Computed values

Crystal & System & Method & Remark & Base-10 logarithm of the rate constant in s⁻¹ for crossing the activation barrier at 400 °C & Base-10 logarithm of the rate constant in s⁻¹ for crossing the activation barrier at 600 °C & Base-10 logarithm of the rate constant in s⁻¹ for crossing the activation barrier at 800 °C & Base-10 logarithm of the rate constant in s⁻¹ for crossing the activation barrier at 1000 °C \\
\hline
otherwise hydrogen-terminated Si(001)-2×1 surface & reaction SnH2* → Sn* + H2(g) (elimination from an adsorbed fragment; the group's H leaves with one of its own H atoms) bridging neighbouring atoms of two dimers in one row (Si and Si), 2.36 nm² cell & transition-state theory on HSE06-D3(BJ)//r²SCAN+rVV10 with a ωB97M-V cluster correction & not checked against measurements & 0.1 & 3.1 & 5.1 & 6.4 \\